DFT results

## Sc3CoMn2 [P4/mmm]
DFT-LDA results
magnetic moment: 0.66 μB/atom

## RuZr5N5 [C2/m]
r2SCAN meta-GGA results
mean distance from the Ru site to its 6 nearest neighbours: 2.288 Å

## TiWNiSi3 [Amm2]
DFT-LDA results
density of states within about 0.2 eV of the Fermi level: 0.517 states/eV per atom

## Ba2ZrPbO6 (barium zirconium lead oxide) [P4/mmm]
MACE-MPA-0 (machine-learned potential) results
formation energy: -2.60 eV/atom

## Au3Pt4Si (gold platinum silicide) [P4/mmm], at 9 GPa
r2SCAN meta-GGA results
density: 19.15 g/cm³
mean distance to the nearest neighbour: 2.681 Å
mean distance from the Pt site to its first shell of neighbours: 2.791 Å

## Ba2CuAgSb2 (barium copper silver antimonide) [P-6m2], under uniaxial strain of -1% in the [11-20] direction
r2SCAN meta-GGA results
energy relative to the unstrained cell: 0.889 meV/atom
uniaxial stress, positive in tension: -0.875 GPa

## SbSe2 [C2/m], +2% biaxial strain in the (001) plane
HSE06+D3 results
longest distance from Sb to its first shell of neighbours: 2.895 Å
strain normal to the (001) plane: -1.044 %

## VSnPtSe6 [Cm], no spin
rVV10 results
lattice constant a: 20.25 Å
lattice constant b: 3.739 Å
lattice constant c: 5.614 Å
density: 6.558 g/cm³
mean distance to the nearest neighbour: 2.542 Å